Calculated properties

Formula; Symmetry; Functional; Incompressibility [GPa]
MgScNi; Cmcm; PBEsol; 84